| Formula | Symmetry | System | Functional | Work function [eV] |
|---|---|---|---|---|
| (110)-oriented Mo1 Nb2 Zn1 surface | #123 | t_film = 6.9 Å | rev-vdW-DF2 | 4.9 |